First-principles data

Ca8As4BrClI2 (P2/m) by PET-OMat-S (machine-learned potential) -> incompressibility 30 GPa
As1 Cs1 K1 Mg2 Sb1 (Imm2) by HSE06 -> incompressibility 18 GPa
Co1 Ni1 Pt2 (Pmm2) by PET-OMat-S (machine-learned potential) -> incompressibility 199 GPa
CdHgZn2TeSe3 (Pm) by GAM -> incompressibility 36 GPa
Gd1 Ir4 Lu1 Ti4 (Cmmm) by PBEsol -> incompressibility 158 GPa
Au3 C6 Li2 Na1 (R32) by PBEsol -> incompressibility 38 GPa
Sr4PSbI2 (P2/m) by PBEsol -> incompressibility 28 GPa
Cu1 Ru4 Ti5 (P4/m) by PET-MAD-S 1.6 (machine-learned potential) -> incompressibility 147 GPa
As2 Ca2 Pt1 (C2/m) by PBEsol -> incompressibility 65 GPa
Au4 Pd3 (Immm) by r2SCAN -> incompressibility 168 GPa
Ag1 K1 Mg1 Se2 (P2/c) by PET-OMat-S (machine-learned potential) -> incompressibility 16 GPa
Ge2 Ir3 Si1 Ti3 (P-62m) by PET-MAD-S 1.6 (machine-learned potential) -> incompressibility 178 GPa
HfTiAg2 (P4mm) by PBEsol -> incompressibility 132 GPa
Sc3 Sn1 (Pm-3m) by PBEsol -> incompressibility 70 GPa
Bi1 Cu1 Rb5 Sb1 (R3m) by r2SCAN -> incompressibility 15 GPa
Cd1 Hg2 Se3 (Cc) by MACE-MPA-0+D3(BJ) (machine-learned potential) -> incompressibility 43 GPa
Au1 N1 Rh1 Sr2 (P4/mmm) by r2SCAN -> incompressibility 75 GPa
Ag3 Ti4 (I4/mmm) by PBEsol -> incompressibility 123 GPa
ScZr2Co (Pnma) by PBEsol -> incompressibility 98 GPa
Hf2 Mg3 N6 Ta1 (C2/m) by PET-MAD-S 1.6 (machine-learned potential) -> incompressibility 198 GPa
As2 Ba8 N4 P1 Sb1 Zn4 (Cm) by PET-OMat-S (machine-learned potential) -> incompressibility 41 GPa
As1 F1 La1 Rh1 (P4/nmm) by PBEsol -> incompressibility 123 GPa
Hf5Nb3In4 (Cm) by PBEsol (remark: doubtful: it relaxed to a cell whose proportions differ from the given one's by over 8%) -> incompressibility 127 GPa
Cd1 S2 Te3 Zn4 (Cm) by PBEsol -> incompressibility 56 GPa